Relaxed structures from a DFT study of Ga on Mg's site in MgZn3Se4 (P-43m)

They can include metastable forms and reference structures, such as a clean host or a free molecule. Learned potentials proposed many of the starting structures, and made any amorphous part.

A periodic cell (GaMg5Se24Zn18, net moment 1 μB), relaxed in DD-RSH-CAM:
48
Lattice="-5.7376 -5.7376 5.7376 -5.7376 5.7376 5.7376 -5.7376 0 -11.4751" pbc="T T T"
Se -7.197 1.441 -7.214
Zn -8.606 -2.866 -5.751
Mg -5.743 -0.011 -5.752
Zn -8.605 2.844 -5.747
Se -7.2 -1.46 -4.29
Se -10.022 1.449 -4.286
Se -9.985 -4.253 -4.245
Zn -11.487 -2.863 -2.867
Zn -8.616 -0.01 -2.878
Zn -2.899 -0.01 -2.898
Zn -11.484 2.845 -2.872
Zn -5.748 2.866 -2.879
Se -7.198 -4.273 -1.457
Se -10.03 -1.454 -1.46
Se -4.284 -1.471 -1.467
Se -12.943 1.442 -1.455
Se -7.209 1.458 -1.475
Se -10.029 4.265 -1.475
Zn -8.617 -2.866 -0.01
Mg -11.484 -0.007 0.005
Mg -5.752 -0.009 -0.024
Zn -8.617 2.86 -0.012
Se -10.037 -4.273 1.436
Se -12.951 -1.47 1.447
Se -7.204 -1.457 1.444
Se -4.291 1.44 1.435
Se -10.024 1.458 1.453
Se -7.207 4.264 1.455
Zn -5.744 -2.866 2.849
Zn -5.749 2.843 2.848
Zn -14.336 -0.01 2.878
Zn -8.619 -0.011 2.858
Zn -2.891 -0.004 2.865
Zn -11.484 2.864 2.859
Se -7.25 -4.253 4.227
Se -4.257 4.237 4.237
Se -10.036 -1.458 4.272
Se -4.297 -1.464 4.276
Se -7.211 1.447 4.265
Ga -5.745 -5.732 5.725
Zn -8.63 -2.865 5.731
Mg -11.494 -0.009 5.734
Mg -5.747 0 5.728
Zn -8.627 2.845 5.725
Se -7.2 -1.465 7.178
Se -10.036 1.441 7.192
Se -7.235 4.242 7.214
Zn -8.603 -0.004 8.588

A periodic cell (GaMg5Se24Zn18, charge -3), relaxed in DD-RSH-CAM:
48
Lattice="-5.7376 -5.7376 5.7376 -5.7376 5.7376 5.7376 -5.7376 0 -11.4751" pbc="T T T"
Zn -8.54 -0.122 -8.651
Se -10 -1.493 -7.207
Se -7.262 1.426 -7.214
Zn -9.289 -3.714 -6.073
Mg -5.727 0.054 -5.779
Zn -8.681 2.858 -5.786
Ga -11.434 -4.912 -5.729
Mg -11.42 -0.056 -5.7
Se -7.066 -1.33 -4.25
Se -9.974 1.43 -4.241
Zn -11.823 -3.735 -3.583
Se -9.365 -3.581 -3.61
Zn -2.999 -0.063 -2.979
Zn -11.516 2.843 -2.925
Zn -5.804 -2.775 -2.807
Zn -14.326 -0.146 -2.775
Zn -8.544 -0.059 -2.807
Se -12.912 1.414 -1.479
Se -10.019 4.278 -1.488
Se -4.233 -1.48 -1.387
Se -10.021 -1.314 -1.352
Se -7.157 1.531 -1.449
Se -7.059 -4.28 -1.282
Zn -8.586 -2.744 -0.069
Mg -5.701 0.054 -0.023
Zn -8.626 2.885 -0.011
Mg -11.46 0.075 0.076
Se -10.011 -4.198 1.374
Se -12.981 -1.437 1.442
Se -7.156 -1.383 1.441
Se -4.223 1.444 1.452
Se -10.021 1.552 1.536
Se -7.188 4.223 1.491
Zn -11.488 -2.833 2.809
Zn -5.729 -2.848 2.86
Zn -8.606 0.024 2.85
Zn -14.303 0.072 2.923
Zn -5.679 2.796 2.922
Se -7.413 -4.209 4.024
Se -10.047 -1.421 4.251
Se -7.182 1.399 4.3
Se -4.406 4.277 4.353
Zn -8.6 -2.856 5.692
Zn -8.539 2.807 5.818
Mg -11.404 -0.027 5.86
Se -7.098 4.273 7.086
Se -7.2 -1.5 7.174
Se -9.955 1.417 7.291

A periodic cell (GaMg5Se24Zn18, charge -2, net moment 1 μB), relaxed in DD-RSH-CAM:
48
Lattice="-5.7376 -5.7376 5.7376 -5.7376 5.7376 5.7376 -5.7376 0 -11.4751" pbc="T T T"
Se -7.279 1.422 -7.229
Zn -9.183 -3.562 -5.979
Mg -5.734 0.05 -5.773
Zn -8.677 2.885 -5.776
Ga -11.379 -5.063 -5.678
Mg -11.425 -0.058 -5.702
Se -7.104 -1.361 -4.29
Se -9.989 1.439 -4.257
Se -9.343 -3.614 -3.576
Zn -11.744 -3.574 -3.472
Zn -2.988 -0.056 -2.982
Zn -11.505 2.875 -2.929
Zn -5.809 -2.777 -2.828
Zn -14.314 -0.142 -2.809
Zn -8.554 -0.07 -2.825
Se -12.931 1.423 -1.494
Se -7.168 1.511 -1.462
Se -10.021 4.272 -1.475
Se -4.253 -1.463 -1.407
Se -10.054 -1.331 -1.387
Zn -8.606 -2.751 -0.088
Mg -5.715 0.052 -0.014
Zn -8.622 2.863 -0.011
Mg -11.454 0.08 0.063
Se -10.008 -4.206 1.373
Se -12.967 -1.438 1.435
Se -7.181 -1.395 1.436
Se -4.244 1.448 1.476
Se -10.018 1.541 1.537
Se -7.19 4.232 1.472
Zn -11.49 -2.855 2.805
Zn -5.779 -2.873 2.819
Zn -2.844 -0.132 2.845
Zn -8.602 0.026 2.863
Zn -5.712 2.833 2.914
Zn -14.263 0.02 2.964
Se -7.361 -4.276 4.081
Se -10.047 -1.438 4.241
Se -4.304 -1.543 4.266
Se -7.171 1.412 4.313
Se -4.401 4.32 4.348
Se -12.787 1.456 4.454
Zn -8.638 -2.886 5.658
Zn -8.547 2.857 5.78
Mg -11.386 -0.028 5.853
Se -7.21 -1.54 7.145
Se -7.099 4.332 7.084
Se -9.932 1.436 7.272
